DFT results

crystal; space group; system; method; remark; result
NiSi2; Fm-3m, cubic; diffusion of interstitial Al; optB86b-vdW on r2SCAN geometries; not checked against measurements; "migration barrier (in all three dimensions) 1.36 eV; solution energy at the highest saddle (against bulk Al) 4.40 eV"
migration of C atoms through the bulk ruthenium lattice; -; -; rev-vdW-DF2; the same calculation in r2SCAN missed its lab check; migration barrier of the interstitial C 1.46 eV